Simulation summary

rhombohedral Ba1 Pb1 S2 [R-3m] by r²SCAN+rVV10 -> max(⟨m_e*⟩, ⟨m_h*⟩) 0.70 m_e
rhombohedral C1 F1 K3 O3 [R3m] by r²SCAN, of the electrons alone, at long wavelengths -> refraction index 1.485, birefringence δ 0.082
tetragonal Cd1 In1 Mg1 [P4mm] by r2SCAN meta-GGA -> E_form -0.06 eV/atom
orthorhombic Ba2 Hf1 Se2 Te2 [Pbam] by r²SCAN+rVV10 -> computed electronic band gap 1.04 eV